Relaxed structures from a DFT study of atomic N adsorbed on Si-terminated TaSi2(10-12) precovered with 7.9 Si per nm²

They can include metastable forms and reference structures, such as a clean host or a free molecule. Learned potentials proposed many of the starting structures, and made any amorphous part.

A slab (NSi72Ta27), relaxed in rev-vdW-DF2 with the first 45 atoms held:
100
Lattice="14.3049 0 0 -4.6427 10.6756 0 0 0 22.5" pbc="T T F"
Si 10.787 1.638 6
Si 6.519 2.264 6.038
Si -0.298 5.197 6
Si 9.74 5.822 6.038
Si 2.923 8.755 6
Si -1.344 9.381 6.038
Si 13.721 0.529 6.488
Si 2.636 4.087 6.488
Si 5.857 7.646 6.488
Ta 8.317 0.564 6.88
Si 4.068 1.101 6.86
Ta 11.538 4.123 6.88
Si 7.289 4.66 6.86
Ta 0.454 7.681 6.88
Si 10.509 8.218 6.86
Ta 0.257 3.004 7.31
Ta 3.478 6.563 7.31
Ta 6.698 10.121 7.31
Ta 1.67 0.107 7.74
Ta 4.891 3.665 7.74
Ta 8.112 7.224 7.74
Si 9.069 3.049 7.759
Si -2.015 6.607 7.759
Si 1.205 10.166 7.759
Si 12.182 1.921 8.132
Si 1.098 5.48 8.132
Si 4.319 9.038 8.132
Si 6.761 2.045 8.581
Si 2.493 2.671 8.62
Si 9.981 5.604 8.581
Si 5.714 6.229 8.62
Si -1.103 9.162 8.581
Si 8.935 9.788 8.62
Si 9.695 0.936 9.069
Si -1.389 4.494 9.069
Si 1.831 8.053 9.069
Si 0.042 1.508 9.442
Si 3.263 5.067 9.442
Si 6.483 8.625 9.442
Ta 4.291 0.971 9.461
Ta 7.512 4.53 9.461
Ta 10.733 8.088 9.461
Ta 10.536 3.411 9.891
Ta -0.548 6.97 9.891
Ta 2.672 10.528 9.891
Ta 11.945 0.516 10.305
Si 5.052 3.443 10.299
Ta 0.867 4.073 10.306
Si 8.261 7.014 10.327
Ta 4.09 7.619 10.305
Si -2.816 10.568 10.316
Si 8.163 2.29 10.711
Si 11.368 5.879 10.723
Si 0.297 9.42 10.698
Si 2.761 2.478 11.148
Si 12.787 3.106 11.215
Si 5.978 6.027 11.167
Si 1.686 6.604 11.183
Si 9.162 9.594 11.217
Si 4.9 10.175 11.201
Si 5.691 1.292 11.652
Si 8.894 4.871 11.684
Si -2.221 8.451 11.677
Ta 3.55 4.969 12.033
Ta 6.685 8.515 12.004
Ta 0.362 1.454 12.058
Si -0.766 5.539 12.142
Si 10.329 1.951 12.173
Si 2.463 9.084 12.152
Ta 3.287 0.265 12.444
Ta 6.51 3.783 12.41
Ta 9.682 7.386 12.48
Ta 0.024 8.045 12.84
Si 12.308 0.738 12.928
Ta 7.931 0.902 12.896
Si 0.971 3.937 12.919
Ta 11.122 4.491 12.891
Si 4.086 7.441 12.891
Si 4.257 2.695 13.207
Si 7.428 6.225 13.272
Si -3.666 9.86 13.287
Si 1.877 6.47 13.725
Si -2.2 6.886 13.697
Si 0.965 10.371 13.704
Si 8.835 3.27 13.751
N 6.997 9.992 13.756
Si -1.21 3.052 13.881
Si 5.142 9.933 13.859
Si 5.063 5.28 14.246
Si 1.842 1.896 14.322
Si 7.939 8.573 14.438
Si 6.492 2.215 14.691
Si 2.66 4.348 14.697
Si 5.645 7.658 14.743
Si -1.167 9.391 14.781
Si 10.2 5.997 14.868
Si -0.328 1.084 14.991
Si 4.002 1.054 15.195
Si 7.147 4.49 15.193
Si 10.294 8.395 15.21

A slab (NSi72Ta27), relaxed in rev-vdW-DF2 with the first 45 atoms held:
100
Lattice="14.3049 0 0 -4.6427 10.6756 0 0 0 22.5" pbc="T T F"
Si 10.787 1.638 6
Si 6.519 2.264 6.038
Si -0.298 5.197 6
Si 9.74 5.822 6.038
Si 2.923 8.755 6
Si -1.344 9.381 6.038
Si 13.721 0.529 6.488
Si 2.636 4.087 6.488
Si 5.857 7.646 6.488
Ta 8.317 0.564 6.88
Si 4.068 1.101 6.86
Ta 11.538 4.123 6.88
Si 7.289 4.66 6.86
Ta 0.454 7.681 6.88
Si 10.509 8.218 6.86
Ta 0.257 3.004 7.31
Ta 3.478 6.563 7.31
Ta 6.698 10.121 7.31
Ta 1.67 0.107 7.74
Ta 4.891 3.665 7.74
Ta 8.112 7.224 7.74
Si 9.069 3.049 7.759
Si -2.015 6.607 7.759
Si 1.205 10.166 7.759
Si 12.182 1.921 8.132
Si 1.098 5.48 8.132
Si 4.319 9.038 8.132
Si 6.761 2.045 8.581
Si 2.493 2.671 8.62
Si 9.981 5.604 8.581
Si 5.714 6.229 8.62
Si -1.103 9.162 8.581
Si 8.935 9.788 8.62
Si 9.695 0.936 9.069
Si -1.389 4.494 9.069
Si 1.831 8.053 9.069
Si 0.042 1.508 9.442
Si 3.263 5.067 9.442
Si 6.483 8.625 9.442
Ta 4.291 0.971 9.461
Ta 7.512 4.53 9.461
Ta 10.733 8.088 9.461
Ta 10.536 3.411 9.891
Ta -0.548 6.97 9.891
Ta 2.672 10.528 9.891
Ta 11.947 0.506 10.331
Si 5.052 3.45 10.308
Ta 0.857 4.064 10.329
Si 8.271 7.008 10.3
Ta 4.086 7.621 10.334
Si -2.802 10.576 10.31
Si 8.159 2.299 10.704
Si 11.371 5.851 10.707
Si 0.305 9.413 10.682
Si 2.77 2.5 11.194
Si 12.767 3.022 11.212
Si 5.969 6.06 11.172
Si 1.695 6.588 11.16
Si 9.202 9.613 11.157
Si 4.904 10.142 11.192
Si 8.879 4.869 11.648
Si -2.22 8.422 11.636
Si 5.67 1.291 11.656
Ta 6.8 8.553 12.033
Ta 0.382 1.439 12.08
Ta 3.554 4.976 12.115
Si -0.778 5.54 12.142
Si 2.454 9.09 12.126
Si 10.322 1.944 12.15
Ta 3.281 0.232 12.445
Ta 6.508 3.833 12.401
Ta 9.712 7.385 12.421
Ta -0.011 8.027 12.804
Ta 7.874 0.901 12.864
Ta 11.061 4.457 12.871
Si 12.008 0.356 12.987
Si 0.765 3.932 12.992
Si 4.106 7.468 13.002
Si 7.453 6.283 13.232
Si -3.657 9.823 13.247
Si 4.277 2.634 13.278
Si 8.796 3.242 13.685
Si 1.888 6.647 13.678
Si -2.298 6.797 13.67
Si 5.127 10.045 13.724
Si 0.938 10.333 13.726
Si 12.966 2.951 13.784
N 2.039 4.87 13.823
Si 2.05 1.785 14.319
Si 8.284 8.943 14.291
Si 5.145 5.376 14.355
Si 13.739 0.779 14.681
Si 6.53 2.278 14.697
Si 9.755 5.808 14.74
Si 5.868 7.898 14.682
Si -1.457 9.192 14.659
Si 3.082 3.961 14.992
Si 7.228 4.557 15.186
Si 10.395 8.107 15.173
Si 3.969 0.652 15.276

A slab (NSi72Ta27), relaxed in rev-vdW-DF2 with the first 45 atoms held:
100
Lattice="14.3049 0 0 -4.6427 10.6756 0 0 0 22.5" pbc="T T F"
Si 10.787 1.638 6
Si 6.519 2.264 6.038
Si -0.298 5.197 6
Si 9.74 5.822 6.038
Si 2.923 8.755 6
Si -1.344 9.381 6.038
Si 13.721 0.529 6.488
Si 2.636 4.087 6.488
Si 5.857 7.646 6.488
Ta 8.317 0.564 6.88
Si 4.068 1.101 6.86
Ta 11.538 4.123 6.88
Si 7.289 4.66 6.86
Ta 0.454 7.681 6.88
Si 10.509 8.218 6.86
Ta 0.257 3.004 7.31
Ta 3.478 6.563 7.31
Ta 6.698 10.121 7.31
Ta 1.67 0.107 7.74
Ta 4.891 3.665 7.74
Ta 8.112 7.224 7.74
Si 9.069 3.049 7.759
Si -2.015 6.607 7.759
Si 1.205 10.166 7.759
Si 12.182 1.921 8.132
Si 1.098 5.48 8.132
Si 4.319 9.038 8.132
Si 6.761 2.045 8.581
Si 2.493 2.671 8.62
Si 9.981 5.604 8.581
Si 5.714 6.229 8.62
Si -1.103 9.162 8.581
Si 8.935 9.788 8.62
Si 9.695 0.936 9.069
Si -1.389 4.494 9.069
Si 1.831 8.053 9.069
Si 0.042 1.508 9.442
Si 3.263 5.067 9.442
Si 6.483 8.625 9.442
Ta 4.291 0.971 9.461
Ta 7.512 4.53 9.461
Ta 10.733 8.088 9.461
Ta 10.536 3.411 9.891
Ta -0.548 6.97 9.891
Ta 2.672 10.528 9.891
Ta 11.943 0.506 10.333
Si 5.053 3.447 10.296
Ta 0.857 4.067 10.322
Si 8.281 7.007 10.309
Ta 4.083 7.629 10.32
Si -2.81 10.566 10.312
Si 8.151 2.297 10.704
Si 11.386 5.849 10.713
Si 0.3 9.42 10.7
Si 5.973 6.053 11.145
Si 9.194 9.596 11.147
Si 2.764 2.492 11.158
Si 12.779 3.024 11.197
Si 1.682 6.595 11.171
Si 4.894 10.16 11.188
Si -2.196 8.423 11.633
Si 5.641 1.318 11.662
Si 8.884 4.863 11.656
Ta 3.562 4.995 12.027
Ta 6.764 8.542 12.048
Ta 0.375 1.425 12.065
Si -0.758 5.512 12.145
Si 10.305 1.956 12.152
Si 2.452 9.073 12.181
Ta 3.269 0.263 12.445
Ta 6.494 3.84 12.397
Ta 9.706 7.382 12.476
Ta 7.833 0.909 12.866
Ta 11.089 4.438 12.872
Si 4.19 7.493 12.944
Ta -0.011 8.016 12.913
Si 11.979 0.376 12.985
Si 0.939 3.929 12.981
Si 7.42 6.264 13.226
Si -3.708 9.829 13.236
Si 4.211 2.748 13.275
Si -1.255 2.966 13.732
Si 8.757 3.228 13.699
Si 1.971 6.544 13.68
Si -2.321 6.708 13.666
Si 5.111 10.1 13.733
Si 0.905 10.41 13.726
Si 8.174 8.973 14.244
Si 2.055 1.817 14.277
Si 5.054 5.368 14.279
N -1.272 7.755 14.594
Si 13.73 0.779 14.665
Si 6.383 2.273 14.677
Si 2.691 4.3 14.689
Si 9.672 5.698 14.722
Si 5.816 7.939 14.726
Si -2.062 9.239 15.008
Si 7.163 4.531 15.164
Si 3.825 0.538 15.341
Si 10.025 7.991 15.267

A slab (NSi72Ta27), relaxed in rev-vdW-DF2 with the first 45 atoms held:
100
Lattice="14.3049 0 0 -4.6427 10.6756 0 0 0 22.5" pbc="T T F"
Si 10.787 1.638 6
Si 6.519 2.264 6.038
Si -0.298 5.197 6
Si 9.74 5.822 6.038
Si 2.923 8.755 6
Si -1.344 9.381 6.038
Si 13.721 0.529 6.488
Si 2.636 4.087 6.488
Si 5.857 7.646 6.488
Ta 8.317 0.564 6.88
Si 4.068 1.101 6.86
Ta 11.538 4.123 6.88
Si 7.289 4.66 6.86
Ta 0.454 7.681 6.88
Si 10.509 8.218 6.86
Ta 0.257 3.004 7.31
Ta 3.478 6.563 7.31
Ta 6.698 10.121 7.31
Ta 1.67 0.107 7.74
Ta 4.891 3.665 7.74
Ta 8.112 7.224 7.74
Si 9.069 3.049 7.759
Si -2.015 6.607 7.759
Si 1.205 10.166 7.759
Si 12.182 1.921 8.132
Si 1.098 5.48 8.132
Si 4.319 9.038 8.132
Si 6.761 2.045 8.581
Si 2.493 2.671 8.62
Si 9.981 5.604 8.581
Si 5.714 6.229 8.62
Si -1.103 9.162 8.581
Si 8.935 9.788 8.62
Si 9.695 0.936 9.069
Si -1.389 4.494 9.069
Si 1.831 8.053 9.069
Si 0.042 1.508 9.442
Si 3.263 5.067 9.442
Si 6.483 8.625 9.442
Ta 4.291 0.971 9.461
Ta 7.512 4.53 9.461
Ta 10.733 8.088 9.461
Ta 10.536 3.411 9.891
Ta -0.548 6.97 9.891
Ta 2.672 10.528 9.891
Ta 11.946 0.501 10.32
Si 5.05 3.443 10.31
Si 8.279 7.005 10.295
Ta 4.078 7.632 10.327
Si -2.814 10.571 10.311
Ta 0.861 4.063 10.368
Si 8.159 2.298 10.7
Si 11.389 5.859 10.708
Si 0.289 9.428 10.705
Si 5.986 6.056 11.148
Si 2.75 2.518 11.236
Si 12.754 3.058 11.194
Si 1.69 6.588 11.225
Si 9.194 9.588 11.151
Si 4.905 10.152 11.185
Si 8.888 4.874 11.634
Si 5.657 1.334 11.667
Si -2.193 8.428 11.662
Ta 0.275 1.384 12.035
Ta 3.629 5.019 12.017
Ta 6.789 8.543 12.035
Si 10.31 1.952 12.132
Si 2.446 9.095 12.124
Si -0.753 5.541 12.217
Ta 3.258 0.27 12.434
Ta 6.513 3.838 12.431
Ta 9.722 7.381 12.414
Si 12.008 0.34 12.938
Ta 7.885 0.907 12.855
Ta 11.065 4.486 12.865
Ta 0.026 8.058 12.876
Si 4.129 7.513 12.971
Si 0.641 3.782 13.096
Si 7.476 6.282 13.216
Si -3.64 9.783 13.232
Si 4.274 2.739 13.281
Si 8.833 3.269 13.686
Si -2.28 6.831 13.727
Si 5.119 10.039 13.725
Si 0.963 10.417 13.697
Si 12.803 2.799 13.766
Si 1.991 6.614 13.764
Si 5.152 5.407 14.344
Si 8.291 8.927 14.285
Si 1.69 1.704 14.357
N 1.561 3.454 14.587
Si 2.889 4.623 14.59
Si 13.694 0.727 14.74
Si 9.694 5.821 14.708
Si 5.894 7.905 14.689
Si 6.783 2.31 14.79
Si -1.145 9.437 14.774
Si 3.872 1.123 15.163
Si 7.279 4.625 15.22
Si 10.383 8.093 15.19
